Computed values

At the ωB97M-V//ωB97X-D3(BJ) level, the gas-phase dissociative electron attachment e⁻ + Fe(OH)(Me-amd) → Fe(OH)⁻ + Me-amd (Me-amd: N,N'-dimethylacetamidinato) (remark: not checked against measurements) shows a thermochemical reaction threshold ΔE(0 K) of 2.87 eV. At the ωB97M-V//ωB97X-D3(BJ) level, the gas-phase DEA reaction GeBr2I2 + e⁻ → GeBr2I⁻ + I (remark: not checked against measurements) shows a thermochemical reaction threshold ΔE(0 K) of -1.58 eV. At the r²SCAN-D4//ωB97X-D3(BJ) level, the gas-phase EI fragmentation pathway AsH2(OH) + e⁻ → [AsH2]⁺ + OH + 2e⁻ (remark: not checked against measurements) shows a thermochemical reaction threshold ΔE(0 K) of 12.79 eV. According to PBE0-D3(BJ)//ωB97X-D3(BJ), the electron-attachment-induced cleavage of vapor-phase InHI2 into neutral InI2 and the atomic hydrogen anion (remark: not checked against measurements) has a thermochemical reaction threshold ΔE(0 K) of 1.96 eV. According to ωB97M-V//ωB97X-D3(BJ), the gas-phase dissociative ionization e⁻ + CH2SiMe3 → CH3Si(CH)(CH3)2⁺ (rearranged) + H + 2 e⁻ (parent molecule: trimethylsilylmethyl radical) (remark: not checked against measurements) has a thermochemical reaction threshold ΔE(0 K) of 10.06 eV. According to ωB97M-V//ωB97X-D3(BJ), the gas-phase dissociative electron attachment e⁻ + MoOF3 → MoOF2⁻ + F (remark: not checked against measurements) has a thermochemical reaction threshold ΔE(0 K) of 2.88 eV. According to ωB97M-V//ωB97X-D3(BJ), the gas-phase ion-pair formation e⁻ + EtCHO → CH3CH2CO⁺ + H⁻ + e⁻ (parent molecule: propanal) (remark: not checked against measurements) has a thermochemical reaction threshold ΔE(0 K) of 9.73 eV. At the PBE0-D3(BJ)//ωB97X-D3(BJ) level, the gas-phase ion-pair formation e⁻ + Si(NH2)(NMe2)2 → Si(NMe2)2⁺ + NH2⁻ + e⁻ (remark: not checked against measurements) shows a thermochemical reaction threshold ΔE(0 K) of 9.38 eV. At the ωB97M-V//ωB97X-D3(BJ) level, the gas-phase dissociative ionization e⁻ + n-C3F7 → C2F5 + CF2⁺ + 2 e⁻ (parent molecule: heptafluoropropyl radical) (remark: not checked against measurements) shows a thermochemical reaction threshold ΔE(0 K) of 13.61 eV. According to CCSD(T)//ωB97X-D3(BJ), the electron-attachment-induced cleavage of vapor-phase HfCl2Br2 into neutral HfClBr2 and the atomic chlorine anion (remark: not checked against measurements) has a thermochemical reaction threshold ΔE(0 K) of 1.67 eV. At the r²SCAN-D4//ωB97X-D3(BJ) level, the gas-phase dissociative electron attachment e⁻ + dmbd → CH3C(CH2)C(CH)CH3 + H⁻ (parent molecule: 2,3-dimethyl-1,3-butadiene) (remark: not checked against measurements) shows a thermochemical reaction threshold ΔE(0 K) of 3.85 eV. According to r²SCAN-D4//ωB97X-D3(BJ), electron-impact ion-pair formation from gas-phase Y(NH2) giving Y⁺ + NH2⁻ (remark: not checked against measurements; a ground state's spin is unsure) has a thermochemical reaction threshold ΔE(0 K) of 9.55 eV.